Computed values

elementary step SiHN(CH2CH(CH3)(O))(CH3)2* → SiH* + dmap* over Ni(111), dmap: 1-dimethylamino-2-propoxide by harmonic transition-state theory on rev-vdW-DF2 (remark: this method missed its lab check on barriers) => log₁₀ of the forward rate constant k_f (s⁻¹) at 200 °C 10.8, log₁₀ of the forward rate constant k_f (s⁻¹) at 300 °C 11.2, log₁₀ of the forward rate constant k_f (s⁻¹) at 400 °C 11.5, lg(k_rev/s⁻¹) at 300 °C, site-normalised, unit coverages 7.6
Pt (space group #225), tensile loading in the [100] direction, uniaxial stress state by r2SCAN meta-GGA (remark: a lower, probably false magnetic state was set aside; past the first instability in r2SCAN) => dilatation at 37.5% applied strain in tension 18.0 %, dilatation at 40% applied strain in tension 19.7 %
Sn on Zn's site near the interface of amorphous Al2O3 on amorphous InGaZn4O7, 7.0 Å into the amorphous InGaZn4O7 from interface 2, at a site bonded to 4 O, Fermi level at the VBM of amorphous InGaZn4O7, against grey Sn and hcp Zn by r2SCAN meta-GGA (remark: one site in one model; not checked against measurements) => formation energy of the +2 charge state -2.48 eV
gas-phase reaction Hf(OH)3I + H2O → Hf(OH)4 + HI by ωB97X-D3(BJ) => entropy of reaction at 298 K and 1 bar 11.6 J/(mol K), ΔZPE of reaction -14.6 kJ mol⁻¹
TeO2 in the amorphous state, reaction Te-O + HF → Te-F + H-O of one molecule with one Te-O bond, post-reaction structure for one scissile bond (2.13 Å, chosen for a low TS), attacked Te center bound to 4 O, leaving-group O to 2 Te at 112° to the scissile bond by r2SCAN+rVV10 (remark: a learned potential made the glass; the molecule splits at another bond first) => interatomic distance from the attacked Te center to the leaving-group O 3.24 Å, Te···F separation of the attacked centre and the guest molecule's F 2.19 Å, F(molecule)–H(transferred) distance 1.69 Å, O(leaving)–H(transferred) distance 0.99 Å
CdTe, ruthenium substitutional on cadmium (Ru_Cd), spin-polarized, total moment 4 μB at charge state 0 and 3 μB at charge state -1 by r2SCAN meta-GGA (remark: such values missed their lab check) => luminescence band width at 0 K for capture of an electron by the defect with charge 0 0.10 eV, spectral width of the emission at T = 0 K (h⁺ capture, initial q = -1) 0.10 eV
Si, indium–selenium complex (In_Si–Se_Si), spin-polarized, total moment 0 μB at charge state +1 and 1 μB at charge state 0 by HISS + one-dimensional multiphonon theory with HSE06 coupling (remark: from an extrapolated curve; other routes probably dominate; such values missed their lab check badly, and real capture can be far faster) => direct nonradiative multiphonon electron capture cross section at T = 300 K, initial charge state +1 3.7e-15 cm²
monoclinic ZrO2, germanium–hafnium complex (Ge_Zr–Hf_Zr), charge -1, spin 1/2, about C1 symmetry, nucleus: Zr with 7 O at 2.04 to 2.28 Å, 3.65 Å from the atom with the most spin by r2SCAN on HSE06 geometries (remark: this charge is never the stable one; the isotropic part lacks core polarization; in a test radical the isotropic part was over 25% off the all-electron value) => ⁹¹Zr dipolar hyperfine term T (A∥ = a_iso + 2T) -1.39 MHz